First-principles data

Q: What does DFT (r2SCAN) give for N on O's site next to interstitial Cu in alpha-quartz SiO2 (P3221) (charge 0) (remark: such values missed their lab check; the frozen core may make Si's shifts 10 to 20% too large)?
A: The mean initial-state Si 2p binding energy shift of 2 atoms at 2.1 Å from the defect centre, relative to the pristine crystal is -0.77 eV, the initial-state Si 2p ΔBE referenced to the defect-free host (1 atom, distance to defect center 3.6 Å, algebraic minimum over 2 nonequivalent sites at that distance) is 0.51 eV and the initial-state Si 2p core-level binding energy shift relative to the pristine crystal for an atom 3.6 Å from the defect center (higher value of 2 inequivalent site types at that distance) is 0.58 eV.

Q: What does CCSD(T)//ωB97X-D3(BJ) give for gas-phase SiCl(NH2) fragmenting into Si(NH2) and atomic chlorine (remark: not checked against measurements)?
A: The bond strength (BDE, 0 K) is 4.47 eV.

Task: estimate the ωB97M-V/SMD//B3LYP-D4 result for the aqueous cleavage of the Si-O bond of Si(OH)2-O in the ring Si(OH)2O(SiH2O)4 (a cluster model of SiO2) by F⁻ (microsolvated by 3 extra waters, 1 mol/L etchant, associative route) (remark: this method missed its lab check).
Answer: ΔE‡_elec(gas) contribution to ΔG‡ (25 °C) -117.3 kJ/mol, continuum solvation correction ΔΔG_solv to the free-energy barrier at 25 °C 90.2 kJ/mol, ZPE contribution to ΔG‡ at 25 °C 15.6 kJ/mol, thermal contribution to the activation enthalpy (excluding zero-point energy) at 25 °C -6.6 kJ/mol and −TΔS‡ at 25 °C 72.3 kJ/mol

Q: What does HSE06-D3(BJ)//r2SCAN+rVV10 give for the reaction O-H* + SiCl4 → O-SiCl3* + HCl on amorphous Al2O3 with 7.2 OH per nm² (1.11 nm² cell) (remark: r2SCAN+rVV10 missed its lab check on barriers; a higher saddle may lie on the way; one patch of a glass that a learned potential made; other bonds change too; the slab has a lower form)?
A: The transition-state level, with the zero of energy at the separated reactants is -0.85 eV.

Q: What does r2SCAN+rVV10 give for tetrakis(dimethylamido)titanium adsorbed on a full inhibitor layer of (dimethylamino)trimethylsilane (bound by SiMe3(NMe2) → SiC5H14N* + ½ H2; 1.9 per nm²), less one molecule per cell, on bare Ru(0001) slab (surface cell area 1.57 nm²)?
A: The shortest distance from the molecule's N to the surface's Ru is 2.18 Å, the shortest distance from the molecule's Ti to the surface's Ru is 2.72 Å, the vertical distance of the precursor's Ti above the undisturbed layer's highest heavy atom is -2.2 Å and the Bader net charge of the adsorbate is -0.13 e.

Q: What does harmonic transition-state theory on optB88-vdW//rev-vdW-DF2 give for the reaction Ti(CH3CH(CH3)O)(CH3C(CH3)O)* → Ti(CH3CH(CH3)O)* + CH3C(CH3)O* on N/Ti-terminated TiN(100) (remark: the same calculation in rev-vdW-DF2 missed its lab check on barriers)?
A: The log10(k_1/s⁻¹), forward step, T = 200 °C is -12.4, the log10(k_1/s⁻¹), forward step, T = 300 °C is -7.5, the log10(k_1/s⁻¹), forward step, T = 400 °C is -4.0 and the common logarithm of the rate constant of the back reaction in s⁻¹ per site, at 300 °C and unit coverages is 9.7.

Task: estimate the transition-state theory on r2SCAN+rVV10 (no better than guessing on published processes) result for the initial uptake of MoO2Cl2 after the inhibitor aniline (100 Pa; a layer with a one-molecule gap in each cell wherever it stays) on bare Mo(110) versus 4H-SiC(0001), with one H on each top Si atom (10 Pa precursor partial pressure) (remark: this method missed its lab check on sticking probabilities; first steps on ideal surfaces, not a film's selectivity; this approach missed its lab check on selectivity; uptake on Mo(110) may be too high).
Answer: log10 of the uptake rate on Mo(110) over that on H-terminated SiC (250 °C) 13.3

Q: What does G0W0 from r2SCAN + r2SCAN relaxation energies give for the La_Si defect in ordered Ge0.25Si0.75 (P-4m2, tetragonal) (ordered alloy, Wyckoff 2g, site coordination 2 Si + 2 Ge, d_avg = 2.38 Å) (remark: less sure for a partly filled d or f shell; a charge may not be stable; not converged with the cell's size; not checked against measurements)?
A: The (+1/0) charge transition level above the VBM is 0.42 eV and the (0/-1) charge transition level above the VBM is 0.64 eV.

Q: What does DFT (r2SCAN) give for a silicon dangling bond with three carbon back bonds near the interface between SiO2 and the polar surfaces of 4H-SiC (0.8 Å into the 4H-SiC from interface 1, the Si face, (0001), of 4H-SiC against SiO2, total charge 0, reaction: Si• + HF → Si-F + H) (remark: one path at one site in one model; the released atom ends up bonded, not free; not checked against measurements)?
A: The E_FS − E_IS is -1.79 eV.

Q: What does r2SCAN+rVV10//rev-vdW-DF2 give for scission of surface-bound Al(CH3)2Cl into surface-bound Al(CH3)Cl and CH3 on Mo(110) (remark: this method puts whole depositions too far uphill; a pose with a barely broken bond is lower)?
A: The energy of reaction with all species adsorbed separately is -0.20 eV.

Q: What does hybrid DFT (HSE06) give for the •Si≡Si3 defect near the HfO2/Si(001) interface (0.7 Å into the Si from interface 2, the lower (001) face of Si against HfO2, total charge 0, reaction: Si• + NH3 → Si-NH2 + H) (remark: one path at one site in one model; the released atom ends up bonded, not free; not checked against measurements)?
A: The E_FS − E_IS is -0.08 eV.

Q: What does ωB97X-D3(BJ) give for the precursor complex in the gas-phase ligand metathesis of RuF5 with Zn(C2H5)2 giving Ru(C2H5)F4 and Zn(C2H5)F (multiplicity = 4) (remark: spin-contaminated)?
A: The scissile Ru–F bond distance is 2.12 Å, the Mayer bond order of the reaction's scissile Ru–F bond is 0.42, the scissile Zn–C bond distance is 2.34 Å, the Mayer bond order of the reaction's scissile Zn–C bond is 0.37, the r(Ru–C) for the bond made in the reaction is 4.05 Å and the Mayer bond order of the new Ru–C bond made by the reaction is 0.00.